DFT results

FeNaKF4 in I4mm, at 9 GPa by PBE0 → maximum site-projected spin moment 3.378 μ_B
NiSrF4 in Cmc2_1 by r2SCAN → maximum site-projected spin moment 1.740 μ_B
Al3Ni2Mn6Ba in P6/mmm by PBE → maximum site-projected spin moment 3.500 μ_B
Cr4FeMnS8 in F-43m, uniaxially strained by -1% along [110] by PBEsol (remark: not the ground state) → maximum site-projected spin moment 3.921 μ_B, strain energy 0.548 meV/atom, uniaxial stress (tension positive) -0.816 GPa
manganese dichloride in R-3m, in the CoCl2 lattice by HSE06 → maximum site-projected spin moment 4.475 μ_B
NbV2TiO8 in Pm, +2% isotropic strain within the (010) plane by HSE06 → maximum site-projected spin moment 1.667 μ_B
PtFeGe2 in P2_1, -2.4% isotropic strain within the (001) plane by PBE → maximum site-projected spin moment 1.694 μ_B, strain energy 7.701 meV/atom, ⟨σ∥⟩ (tension positive) -3.507 GPa
CrKAs2O7 in C2 by revTPSS → maximum site-projected spin moment 2.751 μ_B